Computed values

According to r2SCAN+SOC, a vanadium-for-Ta substitution in CrB-type TaB (1 of 14 replaced) (remark: doubtful: it includes the strain energy of another functional's geometry) has a substitution energy E_sub of 0.3 eV.

At the r2SCAN meta-GGA level, triclinic Nb8FeS9 in P1, #1 (middle impurity pair) shows a closest separation of the Fe atom pair of 3.895 Å.

At the PET-OMat-S (machine-learned potential) level, the (010) surface of CrGa2Sb2 in Ibam (11.7 Å film) shows a specific surface energy of 0.2 J/m^2.

According to PET-OMat-S (machine-learned potential), a Pt-for-Pd substitution in cubic V6PdSb in Pm-3, #200 (1 of 4 replaced) has a substitution energy E_sub of -1.3 eV.

According to HSE03, a neutral Co vacancy (site 1 of 5) in Co5NiAg2 in Cm (24-atom cell) has a DOS within ~0.4 eV of E_F of 0.321 states/eV per atom, a spin polarization around the Fermi energy of -30.66 %, a M_tot per cell of 30.2 μ_B and a largest on-site spin moment of 2.153 μ_B.

According to GGA-PBEsol, orthorhombic Ba2LiAg3In2Ge2 in Pmm2, #25 has a DOS within ~0.4 eV of E_F of 0.550 states/eV per atom and an excess enthalpy over a mechanical mixture of P-4m2 Ba2LiAg3In4 and P-4m2 Ba2LiAg3Ge4 of 5.096 meV atom⁻¹.

According to GGA-PBEsol, a Zn-for-Ga substitution in monoclinic H3GaNF3 in C2, #5 (1 of 6 replaced) (remark: doubtful: it relaxed to a cell whose proportions differ from the given one's by over 8%) has a substitution energy E_sub of 3.6 eV.

According to r2SCAN meta-GGA, tetragonal TaW2Mo4(110) in I4mm, #107 (d_slab = 11.1 Å) has a mean nearest-neighbor separation of 2.665 Å, a z_max − z_min of the slab's atomic positions of 8.998 Å and a shortest interatomic distance of 2.606 Å.